Simulation summary

spinel O₄Sc₂Zn, nitrogen-for-oxygen substitution by r2SCAN with HSE06 band edges => 0–0 transition energy for electron capture starting from charge state 0 2.82 eV, Franck–Condon shift for electron capture at charge 0 1.12 eV, average phonon energy for electron capture in charge state 0 61 meV, Huang–Rhys factor (lower bound) for electron capture in the 0 charge state 18.3, classical electron capture barrier ΔE_b (initial charge 0) 0.64 eV, luminescence peak if a centre of charge 0 captures an electron radiatively 1.69 eV